Calculated properties

We ran r2SCAN on Sc4HgF2 (P-3m1) and found that its net magnetization is 0.0 μ_B/atom.